With ωB97M-V//ωB97X-D3(BJ), we obtain for gaseous CH3CHFCH3 (name: 2-fluoropropane) a cation relaxation energy (E_relaxed − E_neutral geometry) of -0.91 eV. With ωB97M-V//ωB97X-D3(BJ), we obtain for gaseous SnBr2 (name: tin dibromide) a cation relaxation energy (E_relaxed − E_neutral geometry) of -0.23 eV and a ΔE for anion relaxation from the neutral equilibrium structure of -0.23 eV. With ωB97M-V//ωB97X-D3(BJ), we obtain for gaseous Zr(tBu)Cl3 (name: (tert-butyl)trichlorozirconium) a cation relaxation energy (E_relaxed − E_neutral geometry) of -0.75 eV and a ΔE for anion relaxation from the neutral equilibrium structure of -0.53 eV. Calculations on gaseous RuCl(CO)4 (name: tetracarbonylchlororuthenium) with ωB97M-V//ωB97X-D3(BJ) yield a cation relaxation energy (E_relaxed − E_neutral geometry) of -0.39 eV and a ΔE for anion relaxation from the neutral equilibrium structure of -0.56 eV. Calculations on gaseous W(NH2)3 (name: triamidotungsten) with ωB97M-V//ωB97X-D3(BJ) (remark: a ground state's spin is unsure) yield a cation relaxation energy (E_relaxed − E_neutral geometry) of -1.29 eV. Calculations on gaseous Si(NEtMe)(OMe)3 (name: (ethylmethylamino)trimethoxysilane) with ωB97M-V//ωB97X-D3(BJ) yield a cation relaxation energy (E_relaxed − E_neutral geometry) of -0.70 eV. With ωB97M-V//ωB97X-D3(BJ), we obtain for gaseous Ge(OH)(acac) (name: (acetylacetonato)(hydroxo)germanium) a cation relaxation energy (E_relaxed − E_neutral geometry) of -0.79 eV and a ΔE for anion relaxation from the neutral equilibrium structure of -0.51 eV. Calculations on gaseous CoCl2(NHMe2) (name: dichloro(dimethylamine)cobalt) with ωB97M-V//ωB97X-D3(BJ) yield a cation relaxation energy (E_relaxed − E_neutral geometry) of -0.31 eV and an anion total energy change from the neutral's equilibrium geometry to its own (a weakly bound complex of fragments) of -0.22 eV.